Computed values

isolated system of one neutral bromine atom and one neutral gold atom, lowest state identified, atoms colliding head-on, vs. initial relative kinetic energy
functional: scalar-relativistic ωB97M-V
remark: not checked against measurements
minimum approach distance at an energy of 1000 eV: 0.699 angstrom
minimum approach distance at an energy of 3000 eV: 0.513 angstrom

an isolated pair of neutral Ru and Re atoms, lowest electronic state found, head-on collision, by centre-of-mass energy
functional: scalar-relativistic Hartree-Fock
remark: not checked against measurements; lacks spin-orbit coupling, which matters here
minimum approach distance at an energy of 10 eV: 1.677 angstrom
minimum approach distance at an energy of 30 eV: 1.412 angstrom
minimum approach distance at an energy of 100 eV: 1.169 angstrom

isolated system of one neutral helium atom and one neutral iodine atom, lowest state identified, atoms colliding head-on, vs. initial relative kinetic energy
functional: scalar-relativistic LDA
remark: not checked against measurements
minimum approach distance at an energy of 1 eV: 1.873 angstrom
minimum approach distance at an energy of 3 eV: 1.581 angstrom
minimum approach distance at an energy of 10 eV: 1.245 angstrom
minimum approach distance at an energy of 30 eV: 0.962 angstrom
minimum approach distance at an energy of 100 eV: 0.696 angstrom
minimum approach distance at an energy of 300 eV: 0.4736 angstrom

isolated system of one neutral krypton atom and one neutral mercury atom, lowest state identified, atoms colliding head-on, vs. initial relative kinetic energy
functional: scalar-relativistic PBE0
remark: not checked against measurements
minimum approach distance at an energy of 1000 eV: 0.713 angstrom
minimum approach distance at an energy of 3000 eV: 0.519 angstrom

isolated system of one neutral aluminum atom and one neutral scandium atom, lowest state identified, atoms colliding head-on, vs. initial relative kinetic energy
functional: scalar-relativistic LDA
remark: not checked against measurements
minimum approach distance at an energy of 1000 eV: 0.4254 angstrom
minimum approach distance at an energy of 3000 eV: 0.2684 angstrom

isolated system of one neutral scandium atom and one neutral platinum atom, lowest state identified, atoms colliding head-on, vs. initial relative kinetic energy
functional: scalar-relativistic MP2
remark: not checked against measurements; lacks spin-orbit coupling, which matters here
minimum approach distance at an energy of 30 eV: 1.297 angstrom
minimum approach distance at an energy of 100 eV: 1.070 angstrom

isolated system of one neutral scandium atom and one neutral xenon atom, lowest state identified, atoms colliding head-on, vs. initial relative kinetic energy
functional: scalar-relativistic PBE0
remark: not checked against measurements
minimum approach distance at an energy of 1 eV: 2.561 angstrom
minimum approach distance at an energy of 3 eV: 2.211 angstrom
minimum approach distance at an energy of 10 eV: 1.854 angstrom
minimum approach distance at an energy of 30 eV: 1.527 angstrom
minimum approach distance at an energy of 100 eV: 1.174 angstrom
minimum approach distance at an energy of 300 eV: 0.880 angstrom

isolated system of one neutral sodium atom and one neutral krypton atom, lowest state identified, atoms colliding head-on, vs. initial relative kinetic energy
functional: scalar-relativistic ωB97M-V
remark: not checked against measurements
minimum approach distance at an energy of 1 eV: 2.279 angstrom
minimum approach distance at an energy of 3 eV: 1.947 angstrom
minimum approach distance at an energy of 10 eV: 1.603 angstrom
minimum approach distance at an energy of 30 eV: 1.279 angstrom
minimum approach distance at an energy of 100 eV: 0.930 angstrom
minimum approach distance at an energy of 300 eV: 0.693 angstrom

isolated system of one neutral boron atom and one neutral rubidium atom, lowest state identified, atoms colliding head-on, vs. initial relative kinetic energy
functional: scalar-relativistic MP2
remark: not checked against measurements
minimum approach distance at an energy of 1000 eV: 0.3689 angstrom
minimum approach distance at an energy of 3000 eV: 0.221 angstrom

an isolated pair of neutral Ba and Au atoms, lowest electronic state found, head-on collision, by centre-of-mass energy
functional: scalar-relativistic PBE0
remark: not checked against measurements
minimum approach distance at an energy of 1 eV: 2.093 angstrom
minimum approach distance at an energy of 3 eV: 1.990 angstrom
minimum approach distance at an energy of 10 eV: 1.792 angstrom
minimum approach distance at an energy of 30 eV: 1.555 angstrom
minimum approach distance at an energy of 100 eV: 1.279 angstrom
minimum approach distance at an energy of 300 eV: 1.035 angstrom

isolated system of one neutral rubidium atom and one neutral niobium atom, lowest state identified, atoms colliding head-on, vs. initial relative kinetic energy
functional: scalar-relativistic r2SCAN
remark: not checked against measurements
minimum approach distance at an energy of 1 eV: 2.248 angstrom
minimum approach distance at an energy of 3 eV: 2.042 angstrom
minimum approach distance at an energy of 10 eV: 1.750 angstrom
minimum approach distance at an energy of 30 eV: 1.475 angstrom
minimum approach distance at an energy of 100 eV: 1.172 angstrom
minimum approach distance at an energy of 300 eV: 0.905 angstrom

isolated system of one neutral fluorine atom and one neutral zirconium atom, lowest state identified, atoms colliding head-on, vs. initial relative kinetic energy
functional: scalar-relativistic CCSD(T)
remark: not checked against measurements
minimum approach distance at an energy of 1 eV: 1.383 angstrom
minimum approach distance at an energy of 3 eV: 1.342 angstrom
minimum approach distance at an energy of 10 eV: 1.240 angstrom
minimum approach distance at an energy of 30 eV: 1.077 angstrom
minimum approach distance at an energy of 100 eV: 0.856 angstrom
minimum approach distance at an energy of 300 eV: 0.661 angstrom

an isolated pair of neutral Fe and Os atoms, lowest electronic state found, head-on collision, by centre-of-mass energy
functional: scalar-relativistic r2SCAN
remark: not checked against measurements; lacks spin-orbit coupling, which matters here
minimum approach distance at an energy of 1 eV: 1.654 angstrom
minimum approach distance at an energy of 3 eV: 1.576 angstrom
minimum approach distance at an energy of 10 eV: 1.434 angstrom
minimum approach distance at an energy of 30 eV: 1.264 angstrom
minimum approach distance at an energy of 100 eV: 1.051 angstrom

isolated system of one neutral tungsten atom and one neutral gold atom, lowest state identified, atoms colliding head-on, vs. initial relative kinetic energy
functional: scalar-relativistic Hartree-Fock
remark: not checked against measurements; lacks spin-orbit coupling, which matters here
minimum approach distance at an energy of 1 eV: 2.206 angstrom
minimum approach distance at an energy of 3 eV: 2.048 angstrom
minimum approach distance at an energy of 10 eV: 1.801 angstrom
minimum approach distance at an energy of 30 eV: 1.539 angstrom
minimum approach distance at an energy of 100 eV: 1.249 angstrom
minimum approach distance at an energy of 300 eV: 1.010 angstrom

isolated system of one neutral krypton atom and one neutral gold atom, lowest state identified, atoms colliding head-on, vs. initial relative kinetic energy
functional: scalar-relativistic r2SCAN
remark: not checked against measurements
minimum approach distance at an energy of 1 eV: 2.227 angstrom
minimum approach distance at an energy of 3 eV: 1.996 angstrom
minimum approach distance at an energy of 10 eV: 1.728 angstrom
minimum approach distance at an energy of 30 eV: 1.475 angstrom
minimum approach distance at an energy of 100 eV: 1.194 angstrom
minimum approach distance at an energy of 300 eV: 0.953 angstrom

an isolated pair of neutral Fe and Sn atoms, lowest electronic state found, head-on collision, by centre-of-mass energy
functional: scalar-relativistic r2SCAN
remark: not checked against measurements
minimum approach distance at an energy of 1000 eV: 0.613 angstrom
minimum approach distance at an energy of 3000 eV: 0.4392 angstrom

an isolated pair of neutral Cd and Sn atoms, lowest electronic state found, head-on collision, by centre-of-mass energy
functional: scalar-relativistic CCSD(T)
remark: not checked against measurements
minimum approach distance at an energy of 1 eV: 2.207 angstrom
minimum approach distance at an energy of 3 eV: 2.028 angstrom
minimum approach distance at an energy of 10 eV: 1.771 angstrom
minimum approach distance at an energy of 30 eV: 1.515 angstrom
minimum approach distance at an energy of 100 eV: 1.238 angstrom
minimum approach distance at an energy of 300 eV: 0.982 angstrom

isolated system of one neutral potassium atom and one neutral tantalum atom, lowest state identified, atoms colliding head-on, vs. initial relative kinetic energy
functional: scalar-relativistic LDA
remark: not checked against measurements
minimum approach distance at an energy of 300 eV: 0.835 angstrom
minimum approach distance at an energy of 1000 eV: 0.601 angstrom
minimum approach distance at an energy of 3000 eV: 0.4274 angstrom

isolated system of one neutral molybdenum atom and one neutral rhodium atom, lowest state identified, atoms colliding head-on, vs. initial relative kinetic energy
functional: scalar-relativistic ωB97M-V
remark: not checked against measurements
minimum approach distance at an energy of 1000 eV: 0.683 angstrom
minimum approach distance at an energy of 3000 eV: 0.4843 angstrom

isolated system of one neutral manganese atom and one neutral iridium atom, lowest state identified, atoms colliding head-on, vs. initial relative kinetic energy
functional: scalar-relativistic ωB97M-V
remark: not checked against measurements; lacks spin-orbit coupling, which matters here
minimum approach distance at an energy of 1 eV: 1.795 angstrom
minimum approach distance at an energy of 3 eV: 1.688 angstrom
minimum approach distance at an energy of 10 eV: 1.491 angstrom
minimum approach distance at an energy of 30 eV: 1.290 angstrom
minimum approach distance at an energy of 100 eV: 1.063 angstrom

isolated system of one neutral indium atom and one neutral gold atom, lowest state identified, atoms colliding head-on, vs. initial relative kinetic energy
functional: scalar-relativistic ωB97M-V
remark: not checked against measurements
minimum approach distance at an energy of 1000 eV: 0.759 angstrom
minimum approach distance at an energy of 3000 eV: 0.558 angstrom

isolated system of one neutral nitrogen atom and one neutral lead atom, lowest state identified, atoms colliding head-on, vs. initial relative kinetic energy
functional: scalar-relativistic Hartree-Fock
remark: not checked against measurements
minimum approach distance at an energy of 1000 eV: 0.4879 angstrom
minimum approach distance at an energy of 3000 eV: 0.3252 angstrom

an isolated pair of neutral V and Te atoms, lowest electronic state found, head-on collision, by centre-of-mass energy
functional: scalar-relativistic Hartree-Fock
remark: not checked against measurements
minimum approach distance at an energy of 1 eV: 2.086 angstrom
minimum approach distance at an energy of 3 eV: 1.967 angstrom
minimum approach distance at an energy of 10 eV: 1.730 angstrom
minimum approach distance at an energy of 30 eV: 1.451 angstrom
minimum approach distance at an energy of 100 eV: 1.144 angstrom
minimum approach distance at an energy of 300 eV: 0.870 angstrom

an isolated pair of neutral Kr and In atoms, lowest electronic state found, head-on collision, by centre-of-mass energy
functional: scalar-relativistic ωB97M-V
remark: not checked against measurements
minimum approach distance at an energy of 1 eV: 2.511 angstrom
minimum approach distance at an energy of 3 eV: 2.184 angstrom
minimum approach distance at an energy of 10 eV: 1.825 angstrom
minimum approach distance at an energy of 30 eV: 1.510 angstrom
minimum approach distance at an energy of 100 eV: 1.182 angstrom
minimum approach distance at an energy of 300 eV: 0.924 angstrom